Simulation summary

With WC, we obtain for α-Ti (P63/mmc) (remark: doubtful) a mean Fermi speed of 2.498 10⁵ m/s. With DFT (PBE), we obtain for FeCoPdNi (#47) (-3% (100) biaxial strain) (remark: doubtful) a mean Fermi speed of 3.505 10⁵ m/s. Calculations on WNb₂ (#164) with DFT (PBE) (remark: doubtful) yield a mean Fermi speed of 4.758 10⁵ m/s. With DFT (PBE), we obtain for hcp Mg (P63/mmc) (at 8 GPa) (remark: doubtful) a mean Fermi speed of 8.951 10⁵ m/s. With DFT (PBE), we obtain for NbWMo (#156) (-2% (0001) biaxial strain) a mean Fermi speed of 7.649 10⁵ m/s. Calculations on ordered Si₀.₅Ge₀.₅ (#194) with r2SCAN+rVV10 yield a mean Fermi speed of 12.16 10⁵ m/s and a relative energy vs. the Pmm2 polymorph of 429.1 meV/atom. Calculations on MoCoAl₂ (#123) with DFT (r2SCAN) yield a mean Fermi speed of 4.477 10⁵ m/s. With r2SCAN+D4, we obtain for mercuric telluride (HgTe) (#194) a mean Fermi speed of 2.597 10⁵ m/s. Calculations on ordered EuHg₀.₅Cd₀.₅ (#225) with DFT (PBE) yield a mean Fermi speed of 2.410 10⁵ m/s and a maximum local spin moment of 6.591 Bohr magnetons. With DFT (PBEsol), we obtain for Ni₂NH (#115) (at p = 16 GPa) a mean Fermi speed of 1.858 10⁵ m/s. Calculations on AuBSe₂ (#156) with DFT (PBEsol) (remark: doubtful) yield a mean Fermi speed of 8.694 10⁵ m/s. Calculations on dhcp gold with DFT (r2SCAN) (remark: doubtful) yield a mean Fermi speed of 14.05 10⁵ m/s. Calculations on Ag₂CuSn (#156) with DFT (r2SCAN) (remark: doubtful) yield a mean Fermi speed of 9.513 10⁵ m/s. With PBE+D3(BJ), we obtain for CuAlOSe (#25) a mean Fermi speed of 3.726 10⁵ m/s. Calculations on BiAlPAs (Pmm2) with RPBE yield a mean Fermi speed of 5.264 10⁵ m/s. With WC, we obtain for InAgCu₂ (#164) a mean Fermi speed of 9.499 10⁵ m/s. Calculations on PtZn (#194) with DFT (PBEsol) yield a mean Fermi speed of 5.420 10⁵ m/s. With LAK, we obtain for Ti₂NTe (#25) (in the Hf₂NTe lattice) (remark: doubtful) a mean Fermi speed of 2.685 10⁵ m/s. With DFT (r2SCAN), we obtain for NiBNP (P-6m2) (remark: doubtful) a mean Fermi speed of 2.974 10⁵ m/s. Calculations on Ti₂PtCu (#123) with DFT-LDA (remark: doubtful) yield a mean Fermi speed of 2.460 10⁵ m/s. With DFT (PBEsol), we obtain for AuIn (#156) (remark: doubtful) a mean Fermi speed of 8.486 10⁵ m/s. With MS2, we obtain for cubic niobium mononitride a mean Fermi speed of 8.973 10⁵ m/s. With DFT (PBEsol), we obtain for ordered Ta₀.₅Nb₀.₅P (#187) (remark: doubtful) a mean Fermi speed of 3.197 10⁵ m/s. Calculations on In2NSb (P3m1) (on the lattice of In2NAs) with DFT (PBE) (remark: doubtful) yield a mean Fermi speed of 4.281 10⁵ m/s.